First-principles data

CuAlSnSe$_4$ in No. 82, -1% biaxial strain in the (001) plane; HSE06 (remark: without LO-TO splitting); highest phonon wavenumber at q = 0 (without LO–TO splitting): 357 1/cm
RbNaIn$_2$Si$_2$ in No. 99; HSE06 (remark: doubtful: it includes the strain energy of another functional's geometry); E$_f$: 0.06 eV/atom
ScAlSi in No. 109; M11-L; theoretical band-gap energy: 0.00 eV
HfTa$_2$S$_5$Se in No. 156; r2SCAN+D3(BJ) (remark: without LO-TO splitting); highest phonon wavenumber at q = 0 (without LO–TO splitting): 365 1/cm